Compound  System  Theory  Remark  Δ_subH at 298 K [kJ mol⁻¹]
solid Pt(C9H5F5NO)2 (C9H5F5NO has SMILES [O-]C(=Cc1ccccn1)C(F)(F)C(F)(F)F)  hypothetical molecular crystal built by substitution into the Pd analogue's structure, P21/c, 2 f.u. per primitive cell  r2SCAN+rVV10//rev-vdW-DF2  the same calculation in rev-vdW-DF2 missed its lab check on differences between like compounds  172.7
sublimation Al2(C8H15N2)2(Et)4(s) → Al2(C8H15N2)2(Et)4(g) (C8H15N2 has SMILES CCC(C)N=C1CCC[N-]1)  molecular crystal, SG P21/c, 2 f.u./primitive cell  PBE0-D4//rev-vdW-DF2  the same calculation in rev-vdW-DF2 missed its lab check on differences between like compounds  131.0